DFT-HSE06 gives a W–Sc defect pair (W_Hf–Sc_Hf) in HfZrO4 (HZO) (Pc, no. 7) (polar orthorhombic phase, Hf and Zr in alternate (001) planes, charge 0, spin 1/2, about C1 symmetry, nucleus: O with 1 W at 1.96 Å, 2 Zr at 2.13 to 2.23 Å and 1 Sc at 2.49 Å, 1.96 Å from the atom with the most spin) an isotropic ¹⁷O hyperfine coupling a of 2.35 MHz, an axial ¹⁷O hyperfine coupling b (A∥ = a + 2b) of -4.32 MHz, a quadrupole coupling eQVzz/h of ¹⁷O of -2.56 MHz, a field-gradient asymmetry η of 0.87, a net spin on the atom (in its Voronoi cell) of 0.024 electrons and a net p spin on the atom (in its PAW sphere) of 0.001 electrons.
DD-PBE0 on HSE06 geometries predicts that a Zr–Zr defect pair (Zr_Al–Zr_Al) in α-alumina (charge -1, spin 1/2, about Ci symmetry, nucleus: O with 2 Al at 1.74 to 1.83 Å and 2 Zr at 2.09 to 2.12 Å, 2.09 Å from the atom with the most spin, mean of 2 alike) has an isotropic ¹⁷O hyperfine coupling a of 1.90 MHz, an axial ¹⁷O hyperfine coupling b (A∥ = a + 2b) of -3.70 MHz, a quadrupole coupling eQVzz/h of ¹⁷O of -2.29 MHz and a net spin on the atom (in its Voronoi cell) of 0.048 electrons.
DD-PBE0 on HSE06 geometries predicts that Sc incorporated on the Y sublattice (Sc_Y) in cubic yttrium oxide (charge +1, spin 1/2, on the Y site with 6 O at a mean 2.28 Å, about C1 symmetry, nucleus: O with 4 Y at 2.22 to 2.40 Å, 2.88 Å from the atom with the most spin) has an isotropic ¹⁷O hyperfine coupling a of -13.0 MHz, an axial ¹⁷O hyperfine coupling b (A∥ = a + 2b) of -13.3 MHz, a quadrupole coupling eQVzz/h of ¹⁷O of -1.46 MHz and a net spin on the atom (in its Voronoi cell) of 0.077 electrons.
r2SCAN on HSE06 geometries predicts that Ti on Zr's site next to Y on Zr's site in monoclinic ZrO2 (P21/c) (charge 0, spin 1/2, about C1 symmetry, nucleus: O with 3 Zr at 2.05 to 2.17 Å, 2.7 Å from the atom with the most spin) (remark: a lower, rearranged state exists; in a test radical the isotropic part was over 25% off the all-electron value) has an isotropic ¹⁷O hyperfine coupling a of -7.13 MHz and an axial ¹⁷O hyperfine coupling b (A∥ = a + 2b) of -7.82 MHz.
DD-PBE0 on HSE06 geometries gives Pd incorporated on the Hf sublattice (Pd_Hf) in monoclinic hafnium oxide (charge +1, spin 1/2, about C1 symmetry, nucleus: O with 3 Hf at 2.04 to 2.18 Å, 2.72 Å from the atom with the most spin) an isotropic ¹⁷O hyperfine coupling a of -9.59 MHz, an axial ¹⁷O hyperfine coupling b (A∥ = a + 2b) of -9.65 MHz, a quadrupole coupling eQVzz/h of ¹⁷O of 1.40 MHz and a net spin on the atom (in its Voronoi cell) of 0.055 electrons.
r2SCAN on HSE06 geometries predicts that Co incorporated on the Ti sublattice (Co_Ti) in rutile titanium dioxide (P4_2/mnm, no. 136) (charge +1, spin 1, about C1 symmetry, nucleus: O with 3 Ti at 1.93 to 1.99 Å, 2.83 Å from the atom with the most spin, mean of 2 alike) (remark: this charge is never the stable one; in a test radical the isotropic part was over 25% off the all-electron value) has an isotropic ¹⁷O hyperfine coupling a of -2.01 MHz and an axial ¹⁷O hyperfine coupling b (A∥ = a + 2b) of -1.74 MHz.
r2SCAN on HSE06 geometries gives an Y–B defect pair (Y_Hf–B_Si) in zircon-type hafnium silicate (charge -1, spin 1/2, about Cs symmetry, nucleus: O with 1 B at 1.49 Å and 2 Hf at 2.21 to 2.45 Å, 2.04 Å from the atom with the most spin) (remark: in a test radical the isotropic part was over 25% off the all-electron value) an isotropic ¹⁷O hyperfine coupling a of -86.6 MHz and an axial ¹⁷O hyperfine coupling b (A∥ = a + 2b) of -75.4 MHz.
PBEsol on HSE06 geometries gives Pd on Ga's site in beta-Ga2O3 (C2/m) (charge 0, spin 1/2, on the Ga site with 6 O at a mean 2.00 Å, about C1 symmetry, nucleus: O with 2 Ga at 1.83 to 1.84 Å and 1 Pd at 2.00 Å, 2.0 Å from the atom with the most spin) an isotropic ¹⁷O hyperfine coupling a of -13.7 MHz, an axial ¹⁷O hyperfine coupling b (A∥ = a + 2b) of -1.97 MHz, a quadrupole coupling eQVzz/h of ¹⁷O of 8.14 MHz and a net spin on the atom (in its Voronoi cell) of 0.009 electrons.
DFT-HSE06 gives a H–Y defect pair (H_i–Y_Zr) in zircon (ZrSiO4) (charge -1, spin 1/2, about C1 symmetry, nucleus: O with 1 Si at 1.61 Å and 2 Zr at 2.16 to 2.20 Å, 2.16 Å from the atom with the most spin) (remark: this charge is never the stable one) an isotropic ¹⁷O hyperfine coupling a of 5.58 MHz, an axial ¹⁷O hyperfine coupling b (A∥ = a + 2b) of -2.08 MHz, a net spin on the atom (in its Voronoi cell) of 0.041 electrons, a net s spin on the atom (in its PAW sphere) of -0.001 electrons and a net p spin on the atom (in its PAW sphere) of 0.003 electrons.
r2SCAN on HSE06 geometries predicts that S on O's site in alpha-quartz GeO2 (P3121) (charge +1, spin 1/2, about C1 symmetry, nucleus: O with 2 Ge at 1.74 to 1.75 Å, 2.98 Å from the atom with the most spin) (remark: a lower, rearranged state exists; in a test radical the isotropic part was over 25% off the all-electron value) has an isotropic ¹⁷O hyperfine coupling a of -11.7 MHz and an axial ¹⁷O hyperfine coupling b (A∥ = a + 2b) of -6.29 MHz.
PBEsol on HSE06 geometries gives Bi incorporated on the Si sublattice (Bi_Si) in Si2N2O (disilicon dinitride oxide) (Cmc2_1, no. 36) (charge 0, spin 1/2, about C1 symmetry, nucleus: O with 1 Si at 1.63 Å and 1 Bi at 2.10 Å, with the most spin) an isotropic ¹⁷O hyperfine coupling a of -65.5 MHz, an axial ¹⁷O hyperfine coupling b (A∥ = a + 2b) of -46.3 MHz and a net spin on the atom (in its Voronoi cell) of 0.271 electrons.
DD-PBE0 on HSE06 geometries gives Ti on Mg's site next to a vacancy of Mg in MgO (Fm-3m) (charge +1, spin 1/2, about Cs symmetry, nucleus: O with 6 Mg at 2.08 to 2.15 Å, 2.96 Å from the atom with the most spin) (remark: HSE06, which gave the structure, may spread the hole too far) an isotropic ¹⁷O hyperfine coupling a of -1.57 MHz, an axial ¹⁷O hyperfine coupling b (A∥ = a + 2b) of -3.19 MHz, a quadrupole coupling eQVzz/h of ¹⁷O of -0.57 MHz and a net spin on the atom (in its Voronoi cell) of 0.016 electrons.